At the r2SCAN level, Nb₄RhPt₃ (space group C2/m) shows an elastic constant C11 of 444 GPa, an elastic constant C12 of 177 GPa, an elastic constant C13 of 138 GPa, an elastic constant C22 of 329 GPa, an elastic constant C23 of 223 GPa and an elastic constant C33 of 374 GPa. At the r2SCAN+SOC level, C₈H₈N₂Br₂ (space group C2/m) shows a VB spin splitting of 0.00 meV, a spin-splitting parameter α of the valence band of 0.00 eV Å, a conduction band spin-splitting energy of 0.00 meV and a coefficient α of the linear-in-k spin splitting in the conduction band of 0.00 eV Å. At the r2SCAN level, LaYCo (space group P2₁/m) shows a formation energy of 0.01 eV per atom. According to r2SCAN, Na₂AgAsO₄ (space group Pmn2₁) has an effective mass of electrons along the crystallographic a axis of 0.36 m_0, an electron effective mass me* along the c direction of 0.45 m_0 and a me* along b of 0.47 m_0. At the r2SCAN+rVV10 level, Ba2PtGaN (space group P21/m) shows an electric field gradient Vzz at Ga of 12.0 ×10²¹ V/m², a ηQ(Ga) of 0.59, an absolute value of the nuclear quadrupole coupling constant of gallium of 49.5 MHz, a max. NQR freq. (Ga) of 26.2 MHz, an electric field gradient Vzz at N of 1.22 ×10²¹ V/m² and a ηQ(N) of 0.99. At the r2SCAN+rVV10 level, YPuCl₆ (space group C2) shows a V/N of 30.8 Å³/atom. According to r2SCAN, Rb2KSbF6 (space group R3) has a first-neighbor distance r(Sb–F) of 2.06 angstrom, a first-neighbor distance r(K–F) of 2.57 angstrom and a first-neighbor distance r(Rb–F) of 2.73 angstrom. According to r2SCAN+rVV10, C8H5F3N2 (space group P32) has an average QTAIM charge of C of 0.35 e, an average QTAIM charge of H of 0.16 e, an average QTAIM charge of N of -0.80 e and an average QTAIM charge of F of -0.67 e.